First-principles data

TiVGe in I4/mmm, sheared by +2.25% between the [100] and [001] axes | DFT-r2SCAN | mean NN distance: 2.575 Å | minimum distance from Ge to its nearest neighbors: 2.586 Å | longest Ge–X distance (X = first-shell neighbor): 2.636 Å
Cd3SnTe3S in Cm, fixed Pb3SnTe3S cell | DFT-r2SCAN | mean NN distance: 2.753 Å | average Cd-site bond length (6 nearest neighbors): 3.211 Å